Computed values

rutile GeO2, V_Ge, μ_tot(q = -2) = 2 μB, μ_tot(q = -3) = 1 μB; HISS + one-dimensional multiphonon theory with HSE06 coupling (remark: such values missed their lab check badly, and real capture can be far faster); direct multiphonon capture cross-section at 300 K (electron capture at charge -2): 2.7e-20 cm²
anatase TiO2 (I41/amd), Fe on Ti's site, net spin 5 μB at charge -1 and 4 μB at charge -2; HISS + one-dimensional multiphonon theory with HSE06 coupling (remark: such values missed their lab check badly, and real capture can be far faster); direct multiphonon capture cross-section at 300 K (electron capture at charge -1): 8.5e-15 cm²
3C-SiC, Mn_Si, μ_tot(q = 0) = 3 μB, μ_tot(q = -1) = 4 μB; HISS + one-dimensional multiphonon theory with HSE06 coupling (remark: the carrier changes its orbital on the way; from an extrapolated curve; other routes probably dominate; such values missed their lab check badly, and real capture can be far faster); direct multiphonon capture cross-section at 300 K (hole capture at charge -1): 4.5e-22 cm²
bixbyite In2O3 (No. 206), (C_O–H_i) defect complex, μ_tot(q = 0) = 1 μB, μ_tot(q = -1) = 0 μB; r2SCAN + one-dimensional multiphonon theory with HSE06 coupling (remark: one charge is never the lowest (negative U); the carrier changes its orbital on the way; the host also self-traps holes; from an extrapolated curve; other routes probably dominate; such values missed their lab check badly, and real capture can be far faster); direct multiphonon capture cross-section at 300 K (hole capture at charge -1): 3.5e-15 cm²
monoclinic HfO2 (No. 14), (Ti_Hf–V_O) defect complex, O site type: 3 × Hf at mean 2.08 Å, spin polarization 1 μB at q = +1 and 2 μB at q = 0; r2SCAN + one-dimensional multiphonon theory with HSE06 coupling (remark: the spin is unsure; from an extrapolated curve; near or past the s-wave limit, so it only shows fast capture; such values missed their lab check badly, and real capture can be far faster); direct multiphonon capture cross-section at 300 K (electron capture at charge +1): 8e-14 cm²
alpha-quartz SiO2 (P3221), As on Si's site next to C on O's site, net spin 1 μB at charge 0 and 0 μB at charge -1; r2SCAN + one-dimensional multiphonon theory with HSE06 coupling (remark: it has rearranged away from the named sites; depends on where the coupling is taken; such values missed their lab check badly, and real capture can be far faster); direct multiphonon capture cross-section at 300 K (electron capture at charge 0): 1.6e-17 cm²
wurtzite ZnO, (N_O–V_Zn) defect complex, μ_tot(q = -1) = 2 μB, μ_tot(q = -2) = 1 μB; r2SCAN + one-dimensional multiphonon theory with HSE06 coupling (remark: one charge is never the lowest (negative U); from an extrapolated curve; other routes probably dominate; depends on where the coupling is taken; such values missed their lab check badly, and real capture can be far faster); direct multiphonon capture cross-section at 300 K (hole capture at charge -2): 6.9e-16 cm²
Si2N2O (No. 36), O_N, spin state with total moment 0 μB for defect charge -1 and 1 μB for defect charge -2, metastable form of the defect at charge -1; r2SCAN + one-dimensional multiphonon theory with HSE06 coupling (remark: one charge is never the lowest (negative U); such values missed their lab check badly, and real capture can be far faster); direct multiphonon capture cross-section at 300 K (electron capture at charge -1): 7.2e-24 cm²